DFT results

A surface Hf atom (bonded to 5 O and F, and to F of the adsorbate; 3.3 Å below the adsorbate-free surface's top heavy atom) beside intact adsorbed SiF4 on a-HfO2 (6.7 F/nm²) (coverage 0.84 per nm²) was studied in PBEsol ΔSCF on r2SCAN+rVV10 geometries (remark: its lab check passed, but had no case like this; one small patch, and a learned potential made the glass; the surface is metastable, as it has a lower form; its calibration, in a metal, may not carry over; a bond of the surface opens; less sure for a transition metal in a compound), where its EB(Hf 4f7/2) (adsorbate-free surface E_vac = 0, calibrated to one experimental line) equals 22.16 eV.
Mg on Hf's site next to Sc on Hf's site in HfZrO4 (Pc) (an ordered alloy, in its lowest form at each charge) was studied in DD-r2SCAN (remark: the pair may not be bound; its two charges lie on unlike sites or axes; not checked against measurements), where its transition level ε(-/3-) measured from the VBM equals 1.95 eV, its d(ET − EV)/dp, -1/-3 level equals 4 meV/GPa and its pressure derivative of the (-1/-3) level depth below the conduction-band minimum equals 9 meV/GPa.